Crystal; Symmetry; System; Theory; Remark; Result
SiBr3(ads) → SiBr2(ads) + Br(ads) on the Mo(321) surface; -; -; harmonic transition-state theory on RPBE//rev-vdW-DF2; "a reactant or product has no intact minimum; further bonds break past the saddle"; "log10(k_1/s⁻¹), forward step, T = 200 °C 11.6; log10(k_1/s⁻¹), forward step, T = 300 °C 11.8; log10(k_1/s⁻¹), forward step, T = 400 °C 11.9"
WN; Pm-3m; Mn on N's site; PBEsol on r²SCAN geometries; not checked against measurements; heat of solution of manganese (references: bulk Mn, N2) 1.73 eV